We ran r²SCAN-D4//PBE0-D3(BJ) on the gas-phase reaction GaF3(OMe2) → GaF3 + Me2O (remark: this method missed its lab check) and found that its enthalpy of bond dissociation at 298 K is 125.9 kJ mol⁻¹. When the gas-phase reaction GaCl2(SH) → GaCl2 + SH is calculated with ωB97M(2)//PBE0-D3(BJ) (remark: not checked against measurements), the enthalpy of bond dissociation at 298 K is 339.9 kJ mol⁻¹.